## TaPd6Cu5, (010) film, about 12 Å thick ({110} on the underlying tetragonal axes), with Ag for the outermost Cu
HSE06 results
work function: 4.40 eV

## MgZrSb (#139), (001) surface, d_slab = 14.7 Å
PBEsol results
work function: 3.57 eV

## Fe3Al2B2 (#65), (110) surface, d_slab = 14.2 Å
PBEsol results
work function: 4.72 eV

## Pd5Zn2Si (Pbam), (100) surface, 5.4 Å film
HSE06 results
work function: 4.29 eV

## Y2Ni3B6 (#65), (010) surface, d_slab = 4.3 Å
r2SCAN results
work function: 2.94 eV

## Sc2RuCo (#225), (110) surface, d_slab = 4.4 Å
r2SCAN results
work function: 3.46 eV

## In2Te (#63), (100) surface, d_slab = 4.3 Å
SCAN+rVV10 results
work function: 4.53 eV

## MgPd2Sb (Fm-3m), (110) surface, 4.6 Å film
r2SCAN+SOC results
work function: 4.09 eV

## TiRhCu2 (I4/mmm), (100) surface, 7.1 Å film
PBEsol results
work function: 4.51 eV

## Ag2InSe2S (#9), (010) surface, d_slab = 18.7 Å
HSE06 results
work function: 6.23 eV

## CaHgSn (#186), (10-10) surface, d_slab = 4.2 Å
r2SCAN results
work function: 3.62 eV

## TaW2Mo (F-43m), (110) surface, 4.5 Å film
rev-vdW-DF2 results
work function: 4.68 eV

## ScZnIn2, (001) thin film, ~7 Å thick ({0001} of the parent hexagonal lattice)
r2SCAN results
work function: 3.96 eV

## UPt2Sn (P63/mmc), (11-20) surface, 6.2 Å film
PBEsol results
work function: 3.97 eV

## Cu2Sb2Se5 (C2/m), sheet, 2 layers
r2SCAN results
work function: 5.59 eV

## TaV5C6 (C2/m), (010) surface, 4.4 Å film
MS1 results
work function: 4.30 eV